Simulation summary

r2SCAN with a full core hole gives an O atom (neighbours Ga at 1.90 Å (which has 3 O), Ga at 2.14 Å (4 O), In at 2.19 Å (6 O), In at 2.37 Å (6 O); 2.61 Å from the defect) at an O vacancy (charge 0; the missing O was bonded to 1 In and 2 Ga; nearest metals Ga at 1.6 Å, Ga at 1.9 Å, In at 2.0 Å, Ga at 3.2 Å and In at 3.2 Å) in amorphous indium gallium oxide with an atomic In:Ga ratio of 3:1 (1 eV broadening applied, energy calibrant: measured ZnO peak) (remark: such values missed their lab check; a learned potential made the glass) a leading-edge position of the O K-edge XAS at σ_abs = 0.25 Mb of 531.31 eV, a normalized first moment of the O K-edge XAS spectrum over 528–548 eV of 538.44 eV, an O K-edge XAS peak position (1st of 2 peaks) of 533.5 eV and an E_peak (O K-edge XAS, 2nd of 2 peaks) of 538.3 eV.
HSE06 on r2SCAN geometries gives an In atom (bonded to 6 O at 2.05 to 2.43 Å) in amorphous In-Ga-Zn oxide (In:Ga:Zn = 5:1:6) (defect-free, quenched sample 2) (remark: such values missed their lab check, which had only other elements; a learned potential made the glass) a C_Q(¹¹⁵In) of -253 MHz.
transition-state theory on HSE06-D3(BJ)//r2SCAN+rVV10 with a CCSD(T) cluster correction gives the reaction GeCl2(g) + Cl* → GeCl3* (insertion in a surface bond) at a surface Si atom on Cl-passivated Si(001)-2×1 (2.36 nm² supercell) (remark: not checked against measurements) a log10 of the rate constant (s⁻¹) for reaction from the adsorbed state at 800 °C of 6.7 and a log10 of the rate constant (s⁻¹) for reaction from the adsorbed state at 1000 °C of 7.5.
scalar-relativistic ωB97M-V gives a neutral Na atom interacting with a neutral Ni atom in vacuum (most stable electronic state found, E = 0 for the dissociated atoms) (remark: not checked against measurements) an interaction energy at a separation of 0.15 Å of 10418.5 eV, an interaction energy at a separation of 0.2 Å of 5933.4 eV, an interaction energy at a separation of 0.25 Å of 3756.0 eV, an interaction energy at a separation of 0.3 Å of 2512.2 eV, an interaction energy at a separation of 0.35 Å of 1685.4 eV and an interaction energy at a separation of 0.4 Å of 1160.5 eV.